Computed values

With r²SCAN+rVV10 shifted to the HSE06 gap, we obtain for InLiSeTe (space group Cc) a refractive index at 589 nm (at 21° from a) of 2.71, a refractive index at 589 nm (along b) of 2.73 and a refractive index at 589 nm (at 14° from c) of 2.78.

Calculations on K3NdHo2Te6 (space group C2/m) with r²SCAN+rVV10 shifted to the HSE06 gap yield a refractive index at 589 nm (perpendicular to the ab plane) of 2.58, a refractive index at 589 nm (along b) of 2.90 and a refractive index at 589 nm (along a) of 2.90.

With r²SCAN shifted to the HSE06 gap, we obtain for CoPSe (cobalt phosphoselenide) (space group Pca2_1) a refractive index at 589 nm (along a) of 5.09, a refractive index at 589 nm (along b) of 5.26 and a refractive index at 589 nm (along c) of 4.99.

Calculations on CdFrGdTe3 (space group Cmcm) with r²SCAN+rVV10 shifted to the HSE06 gap yield a refractive index at 589 nm (along a) of 2.89, a refractive index at 589 nm (along b) of 2.65 and a refractive index at 589 nm (along c) of 2.89.

With r²SCAN+rVV10 shifted to the HSE06 gap, we obtain for As4Ca2CeTh (space group P2/m) a refractive index at 589 nm (perpendicular to the ab plane) of 3.12, a refractive index at 589 nm (along b) of 3.24 and a refractive index at 589 nm (along a) of 3.21.

Calculations on Cu2GaGdO7Sr2 (space group Ima2) with r²SCAN shifted to the HSE06 gap yield a refractive index at 589 nm (along a) of 1.96, a refractive index at 589 nm (along b) of 2.40 and a refractive index at 589 nm (along c) of 2.37.

Calculations on S5V3 (space group P1) with r²SCAN shifted to the HSE06 gap yield a refractive index at 589 nm (at 22° from b) of 3.30, a refractive index at 589 nm (at 12° from a) of 3.91 and a refractive index at 589 nm (at 36° from c) of 4.15.

With r²SCAN shifted to the HSE06 gap, we obtain for Li6O7Zr2 (space group C2/c) a refractive index at 589 nm (nearly perpendicular to the bc plane) of 1.84, a refractive index at 589 nm (along b) of 1.86 and a refractive index at 589 nm (at 3° from c) of 1.87.

With r²SCAN shifted to the HSE06 gap, we obtain for H7Mg2Pu (space group P4_12_12) a refractive index at 589 nm (across c) of 2.87 and a refractive index at 589 nm (along c) of 2.86.

Calculations on HoTmO2(OH)2 (space group Pm) with r²SCAN shifted to the HSE06 gap yield a refractive index at 589 nm (perpendicular to the ab plane) of 1.82, a refractive index at 589 nm (along b) of 1.87 and a refractive index at 589 nm (along a) of 1.87.

Calculations on H2NpO6Sc (space group P-1) with r²SCAN shifted to the HSE06 gap yield a refractive index at 589 nm (at 56° from b) of 1.88, a refractive index at 589 nm (at 23° from a) of 2.20 and a refractive index at 589 nm (at 13° from c) of 2.22.

Calculations on ordered Rb0.5K0.5InO (space group Cm) with r²SCAN shifted to the HSE06 gap yield a refractive index at 589 nm (at 33° from a) of 2.59, a refractive index at 589 nm (at 17° from c) of 2.79 and a refractive index at 589 nm (along b) of 3.08.

With r²SCAN shifted to the HSE06 gap, we obtain for IO8PaS2 (space group P-3m1) a refractive index at 589 nm (across c) of 1.97 and a refractive index at 589 nm (along c) of 2.53.

Calculations on SrLa2SnO6 (space group R3) with r²SCAN shifted to the HSE06 gap yield a refractive index at 589 nm (across c) of 2.00 and a refractive index at 589 nm (along c) of 1.95.

With r²SCAN+rVV10 shifted to the HSE06 gap, we obtain for At2GeH2 (space group C2/m) a refractive index at 589 nm (along c) of 2.81, a refractive index at 589 nm (along a) of 3.25 and a refractive index at 589 nm (along b) of 3.25.

Calculations on BiCuF2S (space group Cmcm) with r²SCAN shifted to the HSE06 gap yield a refractive index at 589 nm (along a) of 2.43, a refractive index at 589 nm (along b) of 2.59 and a refractive index at 589 nm (along c) of 2.24.

Calculations on Co2NiO4Si (space group Cm) with r²SCAN+U shifted to the HSE06 gap yield a refractive index at 589 nm (at 18° from c) of 2.32, a refractive index at 589 nm (at 52° from a) of 2.61 and a refractive index at 589 nm (along b) of 2.73.

With r²SCAN+rVV10 shifted to the HSE06 gap, we obtain for Cl8KPuZn2 (space group R-3) a refractive index at 589 nm (across c) of 1.70 and a refractive index at 589 nm (along c) of 1.72.

Calculations on C4H12N4O6 (space group C2/c) with r²SCAN+rVV10 shifted to the HSE06 gap yield a refractive index at 589 nm (at 3° from c) of 1.47, a refractive index at 589 nm (nearly perpendicular to the bc plane) of 1.67 and a refractive index at 589 nm (along b) of 1.68.

With r²SCAN+rVV10 shifted to the HSE06 gap, we obtain for PoRb2S2Ti (space group Cmcm) a refractive index at 589 nm (along a) of 2.47, a refractive index at 589 nm (along b) of 3.63 and a refractive index at 589 nm (along c) of 4.67.

With r²SCAN shifted to the HSE06 gap, we obtain for cristobalite-type BAsO4 (space group I-4) a refractive index at 589 nm (across c) of 1.70 and a refractive index at 589 nm (along c) of 1.67. When it is measured, the refractive index is 1.681 (at 589 nm, in the basal plane) and the refractive index is 1.69 (at 589 nm, along c).

Calculations on CuZnV2O7 (space group C2) with r²SCAN shifted to the HSE06 gap yield a refractive index at 589 nm (nearly perpendicular to the bc plane) of 1.96, a refractive index at 589 nm (along b) of 2.13 and a refractive index at 589 nm (at 7° from c) of 2.15.

With r²SCAN+U shifted to the HSE06 gap, we obtain for FeNi2O6Sb (space group R3) a refractive index at 589 nm (across c) of 2.21 and a refractive index at 589 nm (along c) of 2.18.

With r²SCAN shifted to the HSE06 gap, we obtain for FrLiCm2O4 (space group Cmcm) a refractive index at 589 nm (along a) of 2.12, a refractive index at 589 nm (along b) of 2.06 and a refractive index at 589 nm (along c) of 2.08.

Calculations on LiMoO6P (space group P2_1/c) with r²SCAN shifted to the HSE06 gap yield a refractive index at 589 nm (at 20° from a) of 1.85, a refractive index at 589 nm (along b) of 1.90 and a refractive index at 589 nm (at 24° from c) of 1.99.

With r²SCAN+rVV10 shifted to the HSE06 gap, we obtain for AgBr3ClRb2 (space group Amm2) a refractive index at 589 nm (along a) of 1.64, a refractive index at 589 nm (along b) of 1.87 and a refractive index at 589 nm (along c) of 1.69.

Calculations on Cl6CsNa2Ti (space group P1) with r²SCAN+U+rVV10 shifted to the HSE06 gap yield a refractive index at 589 nm (at 28° from a) of 1.72, a refractive index at 589 nm (at 24° from b) of 1.73 and a refractive index at 589 nm (at 54° from c) of 1.74.

Calculations on NaAg2Br3 (space group I4/mmm) with r²SCAN+rVV10 shifted to the HSE06 gap yield a refractive index at 589 nm (across c) of 2.13 and a refractive index at 589 nm (along c) of 2.11.

With r²SCAN shifted to the HSE06 gap, we obtain for Zn3As2O6 (zinc orthoarsenite) (space group P2_1/c) a refractive index at 589 nm (at 38° from c) of 1.81, a refractive index at 589 nm (at 46° from a) of 1.83 and a refractive index at 589 nm (along b) of 1.85. Measurements on Zn3As2O6 (reinerite, Pbam) find a refractive index of 1.79 (at 589 nm, middle principal value).

With r²SCAN+rVV10 shifted to the HSE06 gap, we obtain for W2TeS3 (space group P-6m2) a refractive index at 589 nm (across c) of 4.09 and a refractive index at 589 nm (along c) of 3.38.

Calculations on C32H28N2O6S2 (space group P-1) with r²SCAN+rVV10 shifted to the HSE06 gap yield a refractive index at 589 nm (at 35° from a) of 1.59, a refractive index at 589 nm (at 36° from b) of 1.95 and a refractive index at 589 nm (at 39° from c) of 2.23.

With r²SCAN+rVV10 shifted to the HSE06 gap, we obtain for C15H12BrClN2O3 (space group Cc) a refractive index at 589 nm (at 16° from a) of 1.61, a refractive index at 589 nm (at 21° from c) of 2.02 and a refractive index at 589 nm (along b) of 2.27.